Simulation summary

[r2SCAN+rVV10] barium oxychloride (Ba4OCl6) (P6_3mc, No. 186): splitting of the top two valence bands = 0.00 eV
[r2SCAN+rVV10] CdZn2Te3 (Cc, No. 9): splitting of the top two valence bands = 0.00 eV